Crystal  System  Functional  Remark  ΔV at D/ε0 = 2 V/nm [mV]
multilayer WS2 (N = 4 layers) in AbA/BcB/CaC/AbA registry  registry given bottom first, anions in caps, applied Ez = D/ε0 with z pointing up, frozen ions, vacuum potential offset is upper side minus lower side, applied ramp subtracted  LDA  not checked against measurements  3906.9
an α-In2Se3-type monolayer of In2Se3 in its polar form  the polar form is taken with its fourfold metal below and sixfold above, in an applied vertical field D/ε0, positive upward, atoms held fixed, steps are vacuum above minus below, without the applied field's own drop  r2SCAN+rVV10  not checked against measurements  315.1
a 3-layer stack of WSe2 in AbA BcB AbA stacking  sites lettered from the bottom, anions in capitals, in an applied vertical field D/ε0, positive upward, atoms held fixed, steps are vacuum above minus below, without the applied field's own drop  LDA  not checked against measurements  3372.9
anti-aligned PtSe2 bilayer in the AbC AcB registry  registry given bottom first, anions in caps, applied Ez = D/ε0 with z pointing up, frozen ions, vacuum potential offset is upper side minus lower side, applied ramp subtracted  rev-vdW-DF2  not checked against measurements  2117.4
3-layer stack of BN in Ab Bc Ab stacking  registry given bottom first, anions in caps, applied Ez = D/ε0 with z pointing up, frozen ions, vacuum potential offset is upper side minus lower side, applied ramp subtracted  LDA  not checked against measurements  1249.7
a 3-layer stack of MoS2 in AbA BcB CaC stacking  sites lettered from the bottom, anions in capitals, in an applied vertical field D/ε0, positive upward, atoms held fixed, steps are vacuum above minus below, without the applied field's own drop  rev-vdW-DF2  not checked against measurements  3009.1
double-layer MoSi2N4 with no interlayer rotation and AbBcBbA BcCaCcB stacking order  registry given bottom first, anions in caps, applied Ez = D/ε0 with z pointing up, frozen ions, vacuum potential offset is upper side minus lower side, applied ramp subtracted  r2SCAN+rVV10  not checked against measurements  3208.2
a CuInP2S6-type monolayer of CuInP2S6 in its polar form  the polar form is taken with its dipole pointing up, in an applied vertical field D/ε0, positive upward, atoms held fixed, steps are vacuum above minus below, without the applied field's own drop  r2SCAN+rVV10  not checked against measurements  1501.9
180°-twisted MoSe2-on-WSe2 bilayer with eclipsed cations and staggered anions (AbA CbC)  sites lettered from the bottom, anions in capitals, strained to a common lattice, in an applied vertical field D/ε0, positive upward, atoms held fixed, steps are vacuum above minus below, without the applied field's own drop  rev-vdW-DF2  not checked against measurements  2234.7
3L H-MoTe2 (AbA CaC AbA)  registry given bottom first, anions in caps, applied Ez = D/ε0 with z pointing up, frozen ions, vacuum potential offset is upper side minus lower side, applied ramp subtracted  rev-vdW-DF2  not checked against measurements  3839.7
4-layer stack of InSe in AbbA BccB AbbA BccB stacking  registry given bottom first, anions in caps, applied Ez = D/ε0 with z pointing up, frozen ions, vacuum potential offset is upper side minus lower side, applied ramp subtracted  rev-vdW-DF2  not checked against measurements  6004.7
AbA BcB-stacked MoSe2 bilayer at 0° twist  registry given bottom first, anions in caps, applied Ez = D/ε0 with z pointing up, frozen ions, vacuum potential offset is upper side minus lower side, applied ramp subtracted  LDA  not checked against measurements  2181.6